* wurtzite CdSe (P63mc): WC lowest Γ-point phonon frequency excluding acoustic modes (imaginary reported as negative) 33.61 cm⁻¹
* rhombohedral bismuth(III) selenide: PET-OMAD-S+D3(BJ) (machine-learned potential) lowest Γ-point phonon frequency excluding acoustic modes (imaginary reported as negative) 45.81 cm⁻¹
* wurtzite gallium antimonide: PBEsol lowest Γ-point phonon frequency excluding acoustic modes (imaginary reported as negative) 35.37 cm⁻¹
* alpha-magnesium chloride (R-3m), at a pressure of 4 GPa: MACE-MPA-0+D3(BJ) (machine-learned potential) lowest Γ-point phonon frequency excluding acoustic modes (imaginary reported as negative) 169.6 cm⁻¹
* CaAl2Si2 (P-3m1), ε_biax = +2% in the (0001) plane: PBE lowest Γ-point phonon frequency excluding acoustic modes (imaginary reported as negative) 107.9 cm⁻¹
* magnesium metasilicate (Cm): rigid-ion Morse (force field) (remark: doubtful: it relaxed to a cell whose proportions differ from the given one's by over 8%) lowest Γ-point phonon frequency excluding acoustic modes (imaginary reported as negative) -156.5 cm⁻¹
* orthorhombic zinc monoantimonide (Pbca), uniaxial [100] strain of +2%, laterally clamped: MACE-MPA-0+D3(BJ) (machine-learned potential) lowest Γ-point phonon frequency excluding acoustic modes (imaginary reported as negative) 36.09 cm⁻¹
* cadmium chloride, sheet, in-plane uniaxial ε = +3%, ⊥ shortest lattice translation: SevenNet-0+D3(BJ) (machine-learned potential) lowest Γ-point phonon frequency excluding acoustic modes (imaginary reported as negative) 108.6 cm⁻¹
* CdZnSeTe (R3m), +1.5% uniaxial deformation along [1-100]: r2SCAN lowest Γ-point phonon frequency excluding acoustic modes (imaginary reported as negative) 39.95 cm⁻¹
* dizirconium carbide (R-3m), using the Ti2C cell parameters: PET-OMat-S (machine-learned potential) lowest Γ-point phonon frequency excluding acoustic modes (imaginary reported as negative) 205.4 cm⁻¹
* Al8C3Si3 (C2/m): SevenNet-0 (machine-learned potential) (remark: doubtful: it relaxed to a cell whose proportions differ from the given one's by over 8%) lowest Γ-point phonon frequency excluding acoustic modes (imaginary reported as negative) 12.38 cm⁻¹
* BaMoSe4 (I4_1/a): PBEsol lowest Γ-point phonon frequency excluding acoustic modes (imaginary reported as negative) -29.87 cm⁻¹
* WMoS4 (P-6m2): PBE+D3(BJ) lowest Γ-point phonon frequency excluding acoustic modes (imaginary reported as negative) 32.82 cm⁻¹, mean electronic dielectric constant ε∞ 12.17
* PrMnCo (Ima2): MACE-MPA-0 (machine-learned potential) (remark: doubtful: it relaxed to a cell whose proportions differ from the given one's by over 8%) lowest Γ-point phonon frequency excluding acoustic modes (imaginary reported as negative) 71.18 cm⁻¹
* ZrTiTe4, sheet, +1.2% biaxial strain in its plane: r2SCAN+D3(BJ)-ATM (remark: doubtful) lowest Γ-point phonon frequency excluding acoustic modes (imaginary reported as negative) 67.19 cm⁻¹
* LuRh3B2 (P6/mmm): PBEsol lowest Γ-point phonon frequency excluding acoustic modes (imaginary reported as negative) 70.02 cm⁻¹